At the r2SCAN+rVV10 level, GdRbS2 (R-3m) shows a largest on-site spin moment (sphere-integrated) of 6.97 μB.
According to r²SCAN, CuMnRbS2 (I-4m2) has a largest on-site spin moment (sphere-integrated) of 3.97 μB.
At the r²SCAN level, Ag2Y3 (I4/mmm) shows a largest on-site spin moment (sphere-integrated) of 0.25 μB.
At the r²SCAN level, Al3CrMn4 (P4/mmm) shows a largest on-site spin moment (sphere-integrated) of 3.21 μB.